First-principles data

BeZn$_3$HgTe$_5$ (#1); HSE06; energy of mixing from BeZn4Te5 and BeHg4Te5 in the I-4 structure: 2.929 meV/atom
BeZn2Hg2Te5 (P1); OFR2 (remark: doubtful: it includes the strain energy of another functional's geometry); energy of mixing from BeZn4Te5 and BeHg4Te5 in the I-4 structure: 3.604 meV/atom
BeZnHg3Te5 (P1); OFR2 (remark: doubtful: it includes the strain energy of another functional's geometry); energy of mixing from BeZn4Te5 and BeHg4Te5 in the I-4 structure: 2.663 meV/atom